Crystal	Case	Functional	Remark	EB(Hf 4f7/2) (adsorbate-free surface E_vac = 0, calibrated to one experimental line) [eV]
fluorinated monoclinic HfO2(-111), with 18.3 F per nm²	surface Hf atom (bonded to 3 O and 4 F, and to F of the adsorbate; 2.2 Å below the adsorbate-free surface's top heavy atom) beside intact adsorbed hexafluorobutadiene, coverage 0.76 per nm²	r2SCAN ΔSCF on r2SCAN+rVV10 geometries	its lab check passed, but had no case like this; the surface is metastable, as it has a lower form; its calibration, in a metal, may not carry over; less sure, as electrons probably drifted into a level that the hole pulls down; less sure for a transition metal in a compound	24.80